Computed values

ZnIn₄P₄S in R3m, no. 160 / r2SCAN+rVV10 / bandgap pressure coefficient α_P 48.3 meV/GPa / computed band gap volume deformation potential -3.40 eV / computed slope of the minimum direct gap vs. ln(V/V_0) -3.40 eV / bulk modulus under hydrostatic loading 70.5 GPa
NiCu in P6₃/mmc, no. 194 / DFT (r2SCAN) / shear modulus μ 75.4 GPa / E 200 GPa / ν 0.33 / D_calc 9.32 g cm⁻³ / bulk modulus under hydrostatic loading 193 GPa / universal elastic anisotropy (A_U) 0.42; vs observed: Cu0.5Ni0.5 (alloy, Fm-3m): Young's modulus 200 GPa (film, homogeneous annealed foil, (111) texture, in-plane, microtensile test)
La₂Ir₄BiSb₃ in P4̄m2, no. 115 / DFT (r2SCAN) / net magnetization 0.1 μB/atom
Li₆HfZr₂N₆ in P3̄1m, no. 162 / DFT (r2SCAN) / ab-plane hole mass 0.45 m_0 / hole effective mass along the c axis 3.2 m_0
CoRhIrPt in P4mm / DFT (r2SCAN) / free-carrier plasma frequency 5.51 eV / root-mean-square Fermi velocity 3.96 ×10⁵ m/s / ρ_0 × λ 7.03 ×10⁻¹⁶ Ω m² / ω_p,min 2.95 eV / ω_p,max 6.41 eV / resistivity × MFP along the best axis 5.23 ×10⁻¹⁶ Ω m²
CrIr₂Al₈ in Immm, no. 71 / DFT (r2SCAN) / density of states at the Fermi level with spin-orbit coupling 0.12 per eV per atom / cohesion energy calculated with SO coupling 4.65 eV per atom
LaZn₃Ga₃ in P2₁/m, no. 11 / DFT (r2SCAN) / La 5d electron count per atom (filled states) 2.4 / DOS-weighted average of E − E_F over occupied La 5d states -2.53 eV / La 4f electron count per atom (filled states) 0.2 / DOS-weighted average of E − E_F over occupied La 4f states -1.47 eV / Zn 3d electron count per atom (filled states) 9.9 / DOS-weighted average of E − E_F over occupied Zn 3d states -7.87 eV
TiAl₁₄ in P4₂/mnm, no. 136 / DFT (r2SCAN) / avg. Bader charge (Ti) 0.79 e / avg. Bader charge (Al) -0.06 e
Ba₄SnTe₅ in I4, no. 79 / r2SCAN+rVV10 / conduction-band effective mass parallel to the ab plane 0.41 m_0 / m_e* along c 0.50 m_0
C₁₂H₁₂FeN₁₀O₂ in P2₁/c, no. 14 / r2SCAN+rVV10 / ⟨V_Bader⟩(Fe) 8.3 Å3 / ⟨V_Bader⟩(C) 9.7 Å3 / ⟨V_Bader⟩(O) 16.1 Å3 / ⟨V_Bader⟩(N) 12.0 Å3 / ⟨V_Bader⟩(H) 4.7 Å3
β-ZrNCl / r2SCAN+rVV10 shifted to the HSE06 gap / ordinary refractive index at 589 nm 2.44 / refractive index n in the crystallographic c direction at λ = 589 nm 2.30
Ba₂IrPdGa₆ in R3̄m, no. 166 / DFT (r2SCAN) / ΔH_f -0.6 eV per atom